Computed values

In7As4Sb3 in R3m | PET-OMat-S+D3(BJ) (machine-learned potential) (remark: metallic, and in good metals electrons carry most of the heat; the lattice part leaves out scattering by electrons, so may be too high) | lowest optical phonon at the zone centre (negative if imaginary) 17.77 cm⁻¹ | mean lattice thermal conductivity at 300 K 5.314 W/(m K) | lattice thermal conductivity across the c axis at 300 K 5.611 W/(m K) | lattice thermal conductivity along the c axis at 300 K 4.722 W/(m K) | mean lattice thermal conductivity at 300 K with a single isotope of each element 5.326 W/(m K)
In2O3 in C2/m, +3% uniaxial strain along [100] | HSE | lowest optical phonon at the zone centre (negative if imaginary) -28.30 cm⁻¹
FrRbAg2Te2 in P-3m1 | PET-MAD-S 1.6+D3(BJ) (machine-learned potential) | lowest optical phonon at the zone centre (negative if imaginary) 34.11 cm⁻¹
Ga5BN6 in P3m1 | r²SCAN | lowest optical phonon at the zone centre (negative if imaginary) 71.06 cm⁻¹ | mean electronic relative permittivity 5.408 | long-wavelength refractive index (mean over directions) 2.325 | birefringence (extraordinary less ordinary index) -0.019
InZnCuSe3 in Cm | DFT-LDA | lowest optical phonon at the zone centre (negative if imaginary) 54.74 cm⁻¹
Mo3NbTa2 in R-3m | PET-OMAD-S (machine-learned potential) | lowest optical phonon at the zone centre (negative if imaginary) 119.2 cm⁻¹
ZnCdMg4Se6 in P2/m | r²SCAN | lowest optical phonon at the zone centre (negative if imaginary) 45.13 cm⁻¹
Föppl-structure LiO, +4.5% shear strain between [0001] and [11-20] | GGA-PBEsol | lowest optical phonon at the zone centre (negative if imaginary) 127.0 cm⁻¹ | mean electronic relative permittivity 3.160 | long-wavelength refractive index (mean over directions) 1.778